- amorphous SiO₂ with 4.1×10¹⁴ OH/cm², reaction HexSH → C6H13S* + H* (by S-H scission, opening one of the surface's Si-O bonds; HexSH = hexanethiol), lateral cell area 1.45 nm², under 10 Pa of gas: transition-state theory on rev-vdW-DF2//r2SCAN+rVV10 (remark: this method missed its lab check on sticking probabilities; a lower path may exist; one patch of a glass that a learned potential made; the saddle covers only part of the step; the slab has a lower form; with estimated vibrations) log10 of the rate constant of the reaction from the adsorbed state in s⁻¹ (250 °C) -3.1
- a-Si₃N₄ with 4.3 NH₂/nm² and 4.3 NH/nm², reaction [C2H3O2]* + RuCp2 → C5H5* + [C2H3O2]Ru(C5H5) (RuCp2 = bis(cyclopentadienyl)ruthenium) at a full inhibitor layer of acetic acid (bound by AcOH + NH2* → C2H3O2* + NH3; 4.3 per nm²), lateral cell area 1.16 nm², under 10 Pa of gas: transition-state theory on HSE06-D3(BJ)//r2SCAN+rVV10 (remark: not checked against measurements; from a constrained structure, not a true saddle; its edge-sharing tetrahedra may be unusually reactive; one patch of a glass that a learned potential made; the slab has a lower form; with estimated vibrations) log10 of the rate constant of the reaction from the adsorbed state in s⁻¹ (250 °C) -36.4